Calculated properties

compound  space group  system  theory  remark  result
Pd3CoPtNi7  Pmm2  -  MS-B86bl  -  density of states within about 0.4 eV of the Fermi level 1.062 states/eV per atom; spin polarisation near the Fermi level -67.25 %; largest spin moment on one atom 2.046 μB
WCoPt2  I4/mmm  spin-unpolarized  SOGGA11  -  density of states within about 0.4 eV of the Fermi level 1.141 states/eV per atom
C20H12N4NiS8  P-1  under an applied pressure of 1 GPa  rVV10  -  density of states within about 0.4 eV of the Fermi level 0.102 states/eV per atom; spin polarisation near the Fermi level -5.67 %; largest spin moment on one atom 0.232 μB
pyrite-type LiO2  -  under an applied pressure of 5 GPa  r2SCAN  -  density of states within about 0.4 eV of the Fermi level 1.147 states/eV per atom
MnNi5Zn6  Immm  -  PBEsol  -  density of states within about 0.4 eV of the Fermi level 0.441 states/eV per atom; spin polarisation near the Fermi level -21.83 %; shear modulus (Hill average) 62.83 GPa; Young's modulus (Hill average) 166.7 GPa; largest spin moment on one atom 3.211 μB; Poisson's ratio (Hill average) 0.327
Ir3Cd7  Im-3m  -1.5% biaxial strain in the (111) plane  PBEsol  -  density of states within about 0.4 eV of the Fermi level 0.501 states/eV per atom; energy relative to the unstrained cell 2.105 meV/atom; mean in-plane stress, positive in tension -1.213 GPa
Al5Ga3N4As4  Cm  -  r2SCAN+D4  -  density of states within about 0.4 eV of the Fermi level 0.112 states/eV per atom
ordered ZrS0.5Se1.5  Pmm2  -  GFN1-xTB (tight binding)  doubtful: it relaxed to a cell whose proportions differ from the given one's by over 8%  density of states within about 0.4 eV of the Fermi level 0.961 states/eV per atom
La3Ni2Sn7  Cmmm  uniaxial strain ε = -1.6% along [010]  r2SCAN  -  density of states within about 0.4 eV of the Fermi level 0.398 states/eV per atom; uniaxial stress, positive in tension -1.932 GPa
Sn3Si3C4Ge2  Cm  under biaxial strain of -0.8% in the (001) plane  PBEsol  -  density of states within about 0.4 eV of the Fermi level 0.192 states/eV per atom; energy relative to the unstrained cell 1.383 meV/atom; mean in-plane stress, positive in tension -1.580 GPa
Fe3As2O8  P-1  -  PBEsol  -  density of states within about 0.4 eV of the Fermi level 0.522 states/eV per atom; spin polarisation near the Fermi level -98.13 %; largest spin moment on one atom 3.429 μB
VRu3O8  C2/m  under an applied pressure of 5 GPa  MS-PBEl  doubtful: it relaxed to a cell whose proportions differ from the given one's by over 8%  density of states within about 0.4 eV of the Fermi level 0.628 states/eV per atom
Pd6CuAuIn2  P-1  -  r2SCAN+SOC  -  density of states within about 0.4 eV of the Fermi level 0.380 states/eV per atom
AgAuIn2Te8  P-1  -  LDA  -  density of states within about 0.4 eV of the Fermi level 0.512 states/eV per atom
Sr3Au6Zn3AlGa2  F222  -  r2SCAN  -  density of states within about 0.4 eV of the Fermi level 0.431 states/eV per atom
ZrCoGe  Pnma  under uniaxial strain of +2% in the [010] direction, other dimensions fixed  r2SCAN  -  density of states within about 0.4 eV of the Fermi level 0.689 states/eV per atom; energy relative to the unstrained cell 5.324 meV/atom; uniaxial stress, positive in tension 5.245 GPa